DFT results

Calculations on a film with its surfaces parallel to the (0001) planes of metallic lead (film thickness ~15 Å) with r²SCAN yield a calculated E_g of 0.00 eV. With MACE-MPA-0+D3(BJ) (machine-learned potential), we obtain for the ordered SrHf₀.₅Zr₀.₅O₃ (100) surface in I4/m (8.6 Å thick) a surface formation energy of 1.45 J/m².